[HSE] HgZnC4N4Se4 [P1, No. 1], neutral point defect N_i, 28 atoms/cell: calculated widest gap near the Fermi level = 1.777 eV, calculated gap between filled and empty levels = 1.777 eV, net spin moment of the cell = 1 μB, largest spin moment on one atom = 0.250 μB
[HSE] LiBC2O4F2 [Cmcm, No. 63], point defect N_O (site 1 of 2), site fraction 1/16: calculated widest gap near the Fermi level = 3.941 eV, calculated gap between filled and empty levels = 3.941 eV, net spin moment of the cell = 1 μB, largest spin moment on one atom = 0.450 μB
[PET-OMat-S (machine-learned potential)] Rb4CdP2 [R-3m]: formation energy = -0.33 eV/atom
[WC] RbGeSbBr6 [P312], neutral Rb interstitial, 27-atom cell, from the pure elements (remark: doubtful: it includes the strain energy of another functional's geometry): formation energy = -1.43 eV
[HSE06+D3(BJ)] Ag2RhCl6 [R-3], neutral Ag vacancy, 36-atom cell, from the pure elements (remark: doubtful: it includes the strain energy of another functional's geometry): formation energy = 1.54 eV
[GGA-PBEsol] chalcopyrite AgGaS2, point defect Te_Ag, with 25% tellurium: net spin moment of the cell = 0.903 μB, largest spin moment on one atom = 0.291 μB
[WC] Sc3RuAg2 [P4/mmm, No. 123], neutral point defect Vac_Sc (14-fold site), 24 atoms per supercell, pure elements as reference (remark: doubtful: it includes the strain energy of another functional's geometry): formation energy = 2.21 eV
[MACE-MPA-0 (machine-learned potential)] YSi3 [I4/mmm], V substituting for Y (site 2 of 2), 1 in 8: substitution energy = 2.62 eV
[r²SCAN] InAl2P3 [C2/m] (remark: doubtful): electron effective mass = 0.24 m_e
[HISS] PtAu3 [P-6m2], (11-20) surface, 4.2 Å film (remark: doubtful: it includes the strain energy of another functional's geometry): surface energy = 1.33 J/m2
[r2SCAN+SOC] Mg2Au2Ag(101) surface [P4/mbm, No. 127], 11.9 Å thick film: work function = 3.79 eV
[HSEsol] Co3Ni8(100) surface [C2/m, No. 12], 11.3 Å thick film: magnetic moment = 1.13 μB/atom
[HLE16] Mg3Lu2ScN3O3 [C2/m]: electron effective mass = 0.38 m_e
[HSE] Pb5SnSe4S2 [P2/m, No. 10]: volume = 28.1 Å³/atom
[PET-OMat-S (machine-learned potential)] GaAl2AsSb2 [Cm, No. 8]: formation energy = -0.23 eV/atom
[GGA-PBEsol] CaNb2O6 [C2/m, No. 12]: formation energy = -2.92 eV/atom [observed: CaNb2O6 (Pbcn): formation enthalpy = -2675.2 kJ/mol (298 K)]
[HSE] Rb2CaMgSb2 [P-4m2, No. 115], neutral point defect Mg_Ca, 24 atoms/cell: calculated widest gap near the Fermi level = 1.713 eV, calculated gap between filled and empty levels = 1.713 eV
[DFT-LDA] InGaNSb(100) surface [Pmn21, No. 31], 5.7 Å thick film (remark: doubtful: it includes the strain energy of another functional's geometry): surface energy = 0.63 J/m2
[r²SCAN] InAlTe2(11-20) surface [R3m, No. 160], 10.1 Å thick film: electron affinity = 4.35 eV
[HSE] CaZrO3, (010)-oriented slab, about 10 Å thick, orientation given in the ordered crystal's axes, with zinc in place of the outermost calcium: ionization potential = 6.95 eV
[GGA-PBEsol] D019 Fe3Ge [P63/mmc], Co substituting for Fe, 1 in 18: lattice constant a = 5.046 Å, lattice constant c = 4.141 Å, mean distance from the doped site to its 12 nearest neighbours = 2.523 Å, change in volume per atom = -0.256 %
[PET-OMat-S (machine-learned potential)] Cs2NiBr5 [I4mm], (100) surface, 15.0 Å film: surface energy = 0.08 J/m2
[HSE] MgZn3Se2Te2 [P3m1, No. 156]: calculated widest gap near the Fermi level = 1.713 eV, calculated gap between filled and empty levels = 1.713 eV
[HSE] MgZnIn(11-20) surface [P-6m2, No. 187], 13.9 Å thick film: calculated band gap = 0.00 eV
[MS-PBEl] Pt3Sn(0001) surface [P63/mmc, No. 194], 9.2 Å thick film (remark: doubtful: it includes the strain energy of another functional's geometry): surface energy = 1.19 J/m2
[DFT-LDA] SbAsO3 [P21/c, No. 14] (remark: doubtful: it includes the strain energy of another functional's geometry): formation energy = -1.54 eV/atom
[r2SCAN+SOC] Y2TeSe [R3m, No. 160], neutral point defect Te_Se, 28 atoms per supercell, pure elements as reference (remark: doubtful: it includes the strain energy of another functional's geometry): formation energy = 1.30 eV
[mBEEF] TiCoSi [P4/nmm, No. 129], neutral point defect Vac_Co, 24 atoms/cell: density of states within about 0.4 eV of the Fermi level = 0.647 states/eV per atom
[PBEsol+DMFT] MnBiSe2Br, (001)-oriented slab, thickness of about 13 Å, with substitution of the outermost Bi by As: largest lasting moment of a d shell in the paramagnet = 4.783 μB, largest instantaneous moment of a d shell = 4.806 μB
[r2SCAN-L] NbWSiC3 [P3m1, No. 156], neutral point defect Si_W, 24 atoms per supercell, pure elements as reference (remark: doubtful: it includes the strain energy of another functional's geometry): formation energy = -0.83 eV
[HSE] WRh8(100) surface [I4/mmm, No. 139], 8.1 Å thick film (remark: doubtful: it includes the strain energy of another functional's geometry): surface energy = 2.68 J/m2
[PET-OMAD-S (machine-learned potential)] A15 Ta3Au [Pm-3n, No. 223]: formation energy = -0.08 eV/atom